Calculated properties

A surface Co atom (bonded to 9 Co, and to W of the adsorbate; 0.1 Å below the adsorbate-free surface's top heavy atom) beside intact adsorbed WCl5 on bare Co(0001) (coverage 1.19 per nm²) was studied in r2SCAN+rVV10, where its shortest Co–Co bond length equals 2.32 angstrom, its d_max(Co–Co) equals 2.49 angstrom and its distance from surface Co to the bonded W atom of the adsorbate equals 2.44 angstrom.